Computed values

C12H14Cl4N2Pt in P-1, #2 by r2SCAN+rVV10 → mean atoms-in-molecules (AIM) charge on N -1.37 e, mean atoms-in-molecules (AIM) charge on H 0.16 e, mean atoms-in-molecules (AIM) charge on Pt 0.59 e, mean atoms-in-molecules (AIM) charge on C 0.17 e, mean atoms-in-molecules (AIM) charge on Cl -0.55 e
Sc3Rh4As4 in Immm, #71 by r²SCAN → mean atoms-in-molecules (AIM) charge on Sc 1.61 e, mean atoms-in-molecules (AIM) charge on Rh -0.53 e, mean atoms-in-molecules (AIM) charge on As -0.67 e
CsAg2SbSe4 in I222, #23 by r2SCAN+rVV10 → mean atoms-in-molecules (AIM) charge on Cs 0.79 e, mean atoms-in-molecules (AIM) charge on Ag 0.29 e, mean atoms-in-molecules (AIM) charge on Sb 1.20 e, mean atoms-in-molecules (AIM) charge on Se -0.65 e
C13H9NO2 in P2_1, #4 by r2SCAN+rVV10 → mean atoms-in-molecules (AIM) charge on C 0.18 e, mean atoms-in-molecules (AIM) charge on H 0.16 e, mean atoms-in-molecules (AIM) charge on O -1.21 e, mean atoms-in-molecules (AIM) charge on N -1.31 e
Sr2NiAsN in P4/mmm, #123 by r²SCAN → mean atoms-in-molecules (AIM) charge on Sr 1.41 e, mean atoms-in-molecules (AIM) charge on Ni 0.18 e, mean atoms-in-molecules (AIM) charge on As -1.57 e, mean atoms-in-molecules (AIM) charge on N -1.44 e
CaV3Sb4 in Fmmm by r²SCAN → mean atoms-in-molecules (AIM) charge on Ca 1.39 e, mean atoms-in-molecules (AIM) charge on V 0.75 e, mean atoms-in-molecules (AIM) charge on Sb -0.91 e
AcPdI in R-3m, #166 by r2SCAN+rVV10 → mean atoms-in-molecules (AIM) charge on Pd -1.10 e, mean atoms-in-molecules (AIM) charge on Ac 1.82 e, mean atoms-in-molecules (AIM) charge on I -0.72 e
CaCuSbSe3 in P21/m by r²SCAN → mean atoms-in-molecules (AIM) charge on Ca 1.51 e, mean atoms-in-molecules (AIM) charge on Cu 0.29 e, mean atoms-in-molecules (AIM) charge on Sb 1.10 e, mean atoms-in-molecules (AIM) charge on Se -0.96 e
TiGeO4 in I-4m2 by r²SCAN → mean atoms-in-molecules (AIM) charge on Ti 2.36 e, mean atoms-in-molecules (AIM) charge on Ge 2.59 e, mean atoms-in-molecules (AIM) charge on O -1.24 e
Mg8PdIn2 in Immm, #71 by r²SCAN → mean atoms-in-molecules (AIM) charge on Mg 1.39 e, mean atoms-in-molecules (AIM) charge on Pd -4.75 e, mean atoms-in-molecules (AIM) charge on In -3.19 e
RhPdPt6 in P4/mmm, #123 by r²SCAN → mean atoms-in-molecules (AIM) charge on Rh 0.34 e, mean atoms-in-molecules (AIM) charge on Pd 0.16 e, mean atoms-in-molecules (AIM) charge on Pt -0.08 e
Bi2ZnTiO6 (bismuth zinc titanate) in P4mm, #99 by r²SCAN → mean atoms-in-molecules (AIM) charge on Bi 1.96 e, mean atoms-in-molecules (AIM) charge on Zn 1.34 e, mean atoms-in-molecules (AIM) charge on Ti 2.25 e, mean atoms-in-molecules (AIM) charge on O -1.25 e
Fr2VOF4·H2O in C2/c, #15 by r2SCAN+U → mean atoms-in-molecules (AIM) charge on Fr 0.94 e, mean atoms-in-molecules (AIM) charge on V 2.24 e, mean atoms-in-molecules (AIM) charge on O -1.12 e, mean atoms-in-molecules (AIM) charge on H 0.64 e, mean atoms-in-molecules (AIM) charge on F -0.79 e
LaNiAl11 in C2/m by r²SCAN → mean atoms-in-molecules (AIM) charge on La 1.27 e, mean atoms-in-molecules (AIM) charge on Ni -2.04 e, mean atoms-in-molecules (AIM) charge on Al 0.07 e
K2CdGe2O6 in C222_1, #20 by r²SCAN → mean atoms-in-molecules (AIM) charge on K 0.87 e, mean atoms-in-molecules (AIM) charge on Cd 1.27 e, mean atoms-in-molecules (AIM) charge on Ge 2.42 e, mean atoms-in-molecules (AIM) charge on O -1.31 e
La5ScMg4 in P4/mmm by r²SCAN → mean atoms-in-molecules (AIM) charge on La 0.58 e, mean atoms-in-molecules (AIM) charge on Sc -0.52 e, mean atoms-in-molecules (AIM) charge on Mg -0.59 e